Computed values

monoclinic Sn2SiS4 [P21/m] / r2SCAN+rVV10 shifted to the HSE06 gap / refractive index in the long-wavelength limit: 2.82 / clamped-ion dielectric permittivity ε(∞): 7.93 / index of refraction n for 589 nm light: 3.15 / zero-frequency electronic birefringence Δn(0): 0.128 / birefringence at 589 nm: 0.267 / direct absorption edge (α = 1 μm⁻¹): 2.50 eV